First-principles data

Q: What does SOGGA give for a neutral Se antisite on the Pd site in Ba4PdSeI2 (No. 10) (32-atom simulation cell)?
A: The density of states within about 0.4 eV of the Fermi level is 0.680 states/eV per atom.

Q: What does r²SCAN+rVV10 give for A15 elemental iron?
A: The density of states within about 0.4 eV of the Fermi level is 0.678 states/eV per atom, the spin polarisation near the Fermi level is -61.39 % and the largest spin moment on one atom is 2.811 μB.
In the lab, Fe (γ (fcc)) shows an ordered moment of 0.7 μB (for Fe, precipitates in fcc copper, 1.5-4.6 K, neutron diffraction).

Q: What does r2SCAN meta-GGA give for FeNi5 (No. 10)?
A: The density of states within about 0.4 eV of the Fermi level is 0.776 states/eV per atom, the spin polarisation near the Fermi level is -64.76 % and the largest spin moment on one atom is 3.120 μB.

Q: What does DFT (PBEsol) give for a substitutional Sc impurity at the Zr site in ZrPtGa (No. 190) (substitution level 1/12)?
A: The density of states within about 0.4 eV of the Fermi level is 0.413 states/eV per atom.

Q: What does r²SCAN+SOC give for a neutral vacancy on the S sublattice (site 3 of 4) in Bi5S7 (No. 12) (36-atom simulation cell)?
A: The density of states within about 0.4 eV of the Fermi level is 0.218 states/eV per atom.

Q: What does DFT (PBEsol) give for neutral H in an interstitial position in Au2Al (No. 141) (30-atom simulation cell)?
A: The density of states within about 0.4 eV of the Fermi level is 0.289 states/eV per atom.

Task: estimate the HSE06 hybrid DFT result for a neutral vacancy on the Mg sublattice (next to 6 Mg, 4 Pt and 2 Zr) in Mg3ZrPt2 (No. 26) (24-atom simulation cell).
Answer: density of states within about 0.4 eV of the Fermi level 0.435 states/eV per atom

Task: estimate the DFT (PBEsol) result for Co substituting for Cr in Cr2GaC MAX phase (P63/mmc) (1 in 16).
Answer: density of states within about 0.4 eV of the Fermi level 0.878 states/eV per atom, spin polarisation near the Fermi level 2.31 %, net spin moment of the cell 2.765 μB and largest spin moment on one atom 0.693 μB